Computed values

## α-AlF3(01-12) at its fivefold site, ligand transfer F* + Al(CH3)3 → CH3* + AlF(CH3)2, which hands CH3 to a top Al atom (originally bonded to 5 F; already with 2 CH3 in place of as many F), 1.92 nm² cell
r2SCAN+rVV10 results
remark: the reference surface relaxed to a lower form; the saddle covers only part of the step
atomic charge of the reacting F atom at the transition state from Bader analysis: -0.91 e
atomic charge of the reacting C atom at the transition state from Bader analysis: -0.84 e

## amorphous In-Ga-O with In:Ga = 3:1, In atom (bonded to 6 O; 3.78 Å from the defect) at an O vacancy with one H 3.2 Å away (charge -1; as H on metal; the missing O was bonded to 4 In; the metals nearest to the vacant site are In at 1.8 Å, In at 1.8 Å, In at 2.4 Å, In at 3.8 Å and In at 3.8 Å)
LAK on r2SCAN geometries results
remark: such values missed their lab check, which had only other elements; a learned potential made the glass; metals trap two of the electrons, and in HSE06 such forms are almost never as stable as charge +1
C_Q (e²qQ/h) of ¹¹⁵In: 171 MHz